Calculated properties

Q: What does r2SCAN molecular dynamics give for the recoil ejection of HfF from the surface of m-HfO2(001), bare and reconstructed, then with O replaced by 2 F at 8.5 per nm² (6.349 eV kick of the HfF group as a whole away from the surface along its normal, attached through 1 Hf-O and 5 Hf-F bonds, Hf 1.57 Å below the topmost atom, 1.06 nm² cell at 0 K, one trajectory, fragment = kicked atoms with any co-departing ligands, minus dropped ones) (remark: may be off, as the trajectory didn't conserve energy well)?
A: The normal-component kinetic energy of the leaving fragment at 23.04 fs is 5.11 eV, the normal-component kinetic energy of the leaving fragment at 47.04 fs is 3.36 eV, the normal-component kinetic energy of the leaving fragment at 77.04 fs is 2.05 eV, the normal-component kinetic energy of the leaving fragment at 116.04 fs is 1.37 eV, the normal-component kinetic energy of the leaving fragment at 167.04 fs is 0.89 eV and the normal-component kinetic energy of the leaving fragment at 229.57 fs is 0.47 eV.